Simulation summary

| Crystal | Method | Remark | log10 of the pseudo-first-order rate constant in s⁻¹ at 100 Pa of co-reactant and 200 °C | log10 of the pseudo-first-order rate constant in s⁻¹ at 100 Pa of co-reactant and 300 °C | log10 of the pseudo-first-order rate constant in s⁻¹ at 100 Pa of co-reactant and 400 °C |
|---|---|---|---|---|---|
| gas-phase reaction Si(NEtMe)4 + H2O → Si(NEtMe)3(OH) + HNEtMe | transition-state theory on ωB97M(2)//PBE0-D3(BJ) | not checked against measurements; the barrier from the reactants' complex may be much higher | -10.7 | -8.6 | -7.0 |
| the gas-phase reaction Ge2H6 + H2O → GeH2(GeH3)(OH) + H2 | transition-state theory on CCSD(T)//PBE0-D3(BJ) | not checked against measurements; the barrier from the reactants' complex may be much higher | -19.8 | -15.7 | -12.8 |